Simulation summary

Calculations on Sc$_{3}$MgRu$_{2}$ [P4/mmm, no. 123] (geometry optimized at the r²SCAN level) with DFT (PBEsol) yield a Fermi velocity averaged over the Fermi surface of 5.16 ×10⁵ m/s. Calculations on Co2Si-type Pd$_{2}$Sn (r²SCAN meta-GGA geometry, axes labelled c, a, b from longest to shortest) with HSE06 hybrid DFT yield a Fermi velocity averaged over the Fermi surface of 8.52 ×10⁵ m/s. Calculations on Sc$_{3}$RuC$_{4}$ [Immm, no. 71] (crystal structure from r²SCAN, cell edges a, b, c in order of increasing length) with r2SCAN meta-GGA (remark: the lattice has imaginary phonons at 295 K in one or more functionals) yield a Fermi velocity averaged over the Fermi surface of 3.89 ×10⁵ m/s. Calculations on RhSi [P21/c] (r2SCAN structure, axes a < b < c) with HSE06 hybrid DFT (remark: its Fermi surface is small, so slight doping could change this greatly) yield a Fermi velocity averaged over the Fermi surface of 3.87 ×10⁵ m/s. Calculations on LuNiPb [P$\bar{6}$2m, no. 189] (geometry optimized at the r²SCAN level) with r2SCAN meta-GGA yield a Fermi velocity averaged over the Fermi surface of 5.12 ×10⁵ m/s. Calculations on BaPtSi [P2$_{1}$3, no. 198] (geometry optimized at the r²SCAN level) with LAK yield a Fermi velocity averaged over the Fermi surface of 5.40 ×10⁵ m/s. Calculations on Lu$_{3}$Pd$_{4}$ [R$\bar{3}$, no. 148] (geometry optimized at the r²SCAN level) with r²SCAN with spin–orbit coupling yield a Fermi velocity averaged over the Fermi surface of 4.98 ×10⁵ m/s. With r2SCAN meta-GGA, we obtain for RhBi$_{2}$ [P2$_{1}$/c, no. 14] (r²SCAN meta-GGA geometry, axes labelled c, a, b from longest to shortest) a Fermi velocity averaged over the Fermi surface of 5.36 ×10⁵ m/s. With LAK, we obtain for Zintl phase sodium thallide (geometry optimized at the r²SCAN level) (remark: the lattice has imaginary phonons at 295 K in one or more functionals) a Fermi velocity averaged over the Fermi surface of 7.75 ×10⁵ m/s. With DFT (PBEsol), we obtain for Nb4N5 [I4/m] (r2SCAN structure) a Fermi velocity averaged over the Fermi surface of 7.63 ×10⁵ m/s. Calculations on CaGa$_{4}$ [I4/mmm, no. 139] (geometry optimized at the r²SCAN level) with r2SCAN meta-GGA yield a Fermi velocity averaged over the Fermi surface of 11.1 ×10⁵ m/s. Calculations on Nb3Ru5B2 [P4/mbm] (r2SCAN structure) with r2SCAN meta-GGA yield a Fermi velocity averaged over the Fermi surface of 4.77 ×10⁵ m/s.